Simulation summary

Crystal & Space group & Case & experiment & Functional & Result \\
\hline
K$_{2}$CdSnTeSeS$_{2}$ & Cm & - & - & r²SCANh & net magnetization 0.00 μB/atom \\
Si$_{2}$Te$_{3}$ & R-3m & - & - & r²SCAN, from the optical spectrum & intraband plasma frequency 4.31 eV \\
Ca$_{3}$YMg$_{2}$C$_{6}$P$_{4}$ & P3m1 & - & - & r²SCAN & volume per atom 17.6 A^3/atom \\
Hg$_{2}$CdZnS$_{4}$ & I-42m & temperature: 300, mass of: S, mass: 79.0 & - & Boltzmann equation in r²SCAN+rVV10, with S's mass set to 79 & average lattice thermal conductivity at 300 K (BTE, r2SCAN) with the atomic mass of one element changed 0.93 W/m·K; maximum directional κ$_{L}$ at 300 K from the r2SCAN phonon Boltzmann transport equation with one element's mass modified 1.08 W/m·K; κ$_{lat}$ along the lowest-conductivity axis (T = 300 K, BTE, r²SCAN, mass of one atomic species changed) 0.64 W/m·K; ratio of maximum to minimum directional lattice thermal conductivity at 300 K from the Boltzmann transport equation with r2SCAN and an altered atomic mass for one element 1.67; isotopically pure average lattice thermal conductivity at 300 K (r2SCAN, BTE, one element's mass changed) 0.94 W/m·K; average frequency-normalised phonon broadening at 300 K from Boltzmann transport in r2SCAN with a modified mass for one element 5.32 % \\
Cs2GaSb2 & Pnma & - & - & r²SCAN+rVV10 & shear modulus 9 GPa; elastic modulus 24 GPa \\
ScTi$_{4}$N$_{5}$ & R-3m & - & - & r²SCAN & heat of formation -1.99 eV per atom \\
MgGa$_{2}$O$_{4}$ & Imma & - & MgGa2O4 (spinel, Fd-3m): bulk modulus = 192 GPa (derived from measured elastic constants) & r²SCAN & K$_{0}$ 189 GPa \\
Na2BiSbSe4 & P21/c & - & - & r²SCAN & K$_{0}$ 25 GPa \\